Task: estimate the r2SCAN on HSE06 geometries result for the Pd_Ga defect in GaAs (gallium monoarsenide) (charge -1, spin 1, about C3v symmetry, nucleus: As with 3 Ga at 2.41 Å and 1 Pd at 2.46 Å, 2.46 Å from the atom with the most spin) (remark: the ground state is unsure; sensitive to the k-mesh; rough, as it's sensitive to the k-mesh; the isotropic part lacks core polarization; in a test radical the isotropic part was over 25% off the all-electron value).
Answer: ⁷⁵As isotropic hyperfine coupling constant a_iso -12.9 MHz and b(⁷⁵As) (anisotropic hf term, A∥ = a + 2b) -2.75 MHz